DFT results

With ωB97X-D3(BJ), we obtain for gaseous GeCl2(PMe3) (name: dichloro(trimethylphosphine)germanium) a Hirshfeld charge on Ge of 0.14 e, a q<sub>Hirshfeld</sub> per Cl atom of -0.26 e and a Hirshfeld charge on the trimethylphosphine ligand of 0.38 e.
With transition-state theory on rev-vdW-DF2//r2SCAN+rVV10, we obtain for the reaction Cl* + SiH4 → H* + SiH3Cl on (2×1)-reconstructed Si<sub>0.5</sub>Ge<sub>0.5</sub>(100) with each dimer atom capped by one Cl (1.22 nm² cell, gas at 10 Pa) (remark: this method missed its lab check on sticking probabilities; one random arrangement of the alloy) an Arrhenius activation energy of the surface reaction starting from the adsorbed state at 250 °C of 1.20 eV, a log10 of the first-order rate constant for reaction of the adsorbed species, in s⁻¹, at 250 °C of -1.0, a base-10 logarithm of the reverse rate coefficient in s⁻¹ at 250 °C of 1.3 and a log10 γ (γ = reaction probability per collision) at 250 °C of -13.8.
With PBEsol, we obtain for a defect pair of a nitrogen-site vacancy and oxygen on the nitrogen site (VN–ON) in beta-Si<sub>3</sub>N<sub>4</sub> (in the lowest form on its migration path) (remark: a rival form or path lies close; the pair may not be bound; not checked against measurements) a min eig(P<sub>ij</sub>), elastic dipole tensor, q = +2, E<sub>F</sub> − E<sub>VBM</sub> = 0 (positive for expansion) of -14.1 eV, a median eigenvalue of P<sub>ij</sub> for q = +2 and E<sub>F</sub> = E<sub>v</sub> (positive = lattice expansion) of -4.6 eV and a largest eigenvalue of the defect force-dipole tensor at charge +2, with the Fermi level at the valence band edge (positive when the defect expands the lattice) of 7.4 eV.
Calculations on InP (F-43m, No. 216) (in tension along [110], other stresses relaxed) with r2SCAN yield a volumetric strain at a tensile strain of 15% of 4.7 %, a volumetric strain at a tensile strain of 17.5% of 5.0 %, a volumetric strain at a tensile strain of 20% of 5.0 %, a volumetric strain at a tensile strain of 22.5% of 4.7 %, a volumetric strain at a tensile strain of 24.1% of 4.1 % and a volumetric strain at a tensile strain of 25% of 3.5 %.